DFT results

amorphous SiO2 on amorphous InGaZnO4, O atom (bonded to 1 Ga at 1.83 Å, 1 Zn at 2.03 Å and 1 In at 2.15 Å; 2.7 Å from the defect's centre; 3.9 Å into the amorphous InGaZnO4 from the interface) at an O vacancy with added H (charge +3; 1.8 Å into the amorphous InGaZnO4 from the interface) in a stack / HSE06 ΔSCF (remark: atoms' shifts narrowly missed their lab check; one small model of the interface; includes a wider rearrangement of the stack; atoms move off their sites; the passivant doesn't stay bonded at the defect) / core-level shift (CLS) of O 1s from its mean binding energy inside the pristine (defect-free) amorphous InGaZnO4 0.52 eV
wurtzite AlN doped with 8.33% Nd on the cation sites, stress-free, one quasi-random Al44Nd4N48 cell / DFT (r2SCAN) (remark: not checked against measurements) / unit-cell parameter a 3.179 angstrom / unit-cell parameter c 5.066 angstrom
gaseous SnH2(C2H4), name: (ethylene)dihydridotin / r2SCAN-D4//ωB97X-D3(BJ) (remark: not checked against measurements) / IP_vert 8.11 eV / adiabatic ionisation energy 7.65 eV / EA (adiabatic, anion made up of loosely associated fragments) 0.79 eV / VDE of the anion (dissociated into weakly bound fragments) 1.44 eV
gaseous SO2Br2, name: dibromodioxosulfur / ωB97X-D3(BJ) / Hirshfeld charge of the sulfur atom 0.46 e / net charge on each O atom from Hirshfeld population analysis -0.26 e / net charge on each Br atom from Hirshfeld population analysis 0.03 e